With r²SCAN, we obtain for Mg2Ir5B2P [P4/mbm] a shear modulus of 102 GPa, a Young's modulus of 270 GPa, a ν of 0.32, a mass per unit volume of 14 g/cm³, a modulus of hydrostatic compression of 247 GPa and a universal anisotropy index A^U of 0.27. With r²SCAN, we obtain for Al₃BC₃ [P6₃/mmc] a shear modulus of 62.4 GPa, a Young's modulus of 166 GPa, a ν of 0.33, a mass per unit volume of 2.67 g/cm³, a modulus of hydrostatic compression of 159 GPa and a universal anisotropy index A^U of 3.4. Experimentally, Al3BC3 (phase not stated) has a shear modulus of 64 GPa (ceramic), a Young's modulus of 163 GPa (ceramic), a density of 2.58 g/cm³ (ceramic) and a bulk modulus of 123 GPa (ceramic). With r²SCAN, we obtain for Ca₂PtZn [Amm2] a shear modulus of 22.7 GPa, a Young's modulus of 58.9 GPa, a ν of 0.30, a mass per unit volume of 5.81 g/cm³, a modulus of hydrostatic compression of 48.4 GPa and a universal anisotropy index A^U of 0.14. With r²SCAN, we obtain for Co₃Sc₂Sn [P6₃/mmc] a shear modulus of 52.6 GPa, a Young's modulus of 137 GPa, a ν of 0.31, a mass per unit volume of 6.72 g/cm³, a modulus of hydrostatic compression of 118 GPa and a universal anisotropy index A^U of 0.56.